First-principles data

crystal, space group, case, theory, result, lab value
Sc₂NBr, "P6₃/mmc, hexagonal", -, DFT (r2SCAN), net moment 0.0 μB per atom, -
MnNiZn, "I4mm, tetragonal", "double counting: fixed, kelvin: 600", "PBEsol+DMFT at 600 K with a fixed double counting, paramagnetic", paramagnet's gap by DMFT 0.0 eV; paramagnet's largest lasting local moment along one axis by DMFT 3.4 μB; largest instantaneous local moment along one axis by DMFT 3.56 μB, -
Sr₃MoON₃F, "R3m, rhombohedral", -, DFT (r2SCAN), energy of formation -1.9 eV per atom, -
Mn₂PtTe, "Cmme, orthorhombic", -, DFT (r2SCAN), largest atomic moment 4.07 μB; magnetisation 0.00 T; size of the spin polarisation at Fermi level 0.0 %; lead of parallel spins over the best other order -252 meV per magnetic atom, -
Cr₂Al, "I4/mmm, tetragonal", -, DFT (r2SCAN), energy of formation -0.2 eV per atom, formation enthalpy -32.7 kJ/mol (C11)
ferric fluoride, "P3̄1c, trigonal", -, r2SCAN+U, density 3.90 g/cm³; energy above competing phases 12 meV/atom, FeF3 (R-3c): density 3.52 g/cm³ (293 K)
Mn₆NiZnSn, "Imm2, orthorhombic", -, DFT (r2SCAN), net moment 0.0 μB per atom, -
tetragonal La₂CoO₄, "I4/mmm, tetragonal", -, DFT (r2SCAN), density 7.00 g/cm³; energy above competing phases 36 meV/atom; cohesive energy 6.36 eV/atom, -
Cr₃MoO₆, "R3̄, rhombohedral", -, r2SCAN+U, density 5.64 g/cm³; energy above competing phases 5 meV/atom, -
CsCl-type VMn, -, -, DFT (PBEsol), shear modulus 130 GPa; Young's modulus 335 GPa, -
BaCrS₂, "P4/nmm, tetragonal", -, r2SCANh, largest atomic moment 3.34 μB; magnetisation 0.00 T; lead of parallel spins over the best other order -3 meV per magnetic atom, -
CaMnSi, "P4/nmm, tetragonal", -, DFT (r2SCAN), calculated least direct gap 0.15 eV, -